First-principles data

Ca2ZnGa [Fm-3m] (on the lattice of Ca2AuGa) was studied in vdW-DF3-opt1, where its lowest zone-centre optic mode frequency (negative when imaginary) equals 84.47 cm⁻¹.

In2Ga3NAs4 [R3m] was studied in SOGGA, where its lowest zone-centre optic mode frequency (negative when imaginary) equals 34.24 cm⁻¹.

Within PET-MAD-S 1.6 (machine-learned potential), rhombohedral Na3HgF6 [R3, #146] (external pressure of 4 GPa) is found to have a lowest zone-centre optic mode frequency (negative when imaginary) of 111.8 cm⁻¹.

Within optB88-vdW, tetragonal CdHgS2 [I-42d, #122] is found to have a lowest zone-centre optic mode frequency (negative when imaginary) of 19.64 cm⁻¹.